According to r²SCAN+D4, (PH3S)(PH3Se) (P21, no. 4) has a mass density of 1.95 g cm⁻³ and an E_hull (compound itself excluded from the hull) of 48 meV atom⁻¹.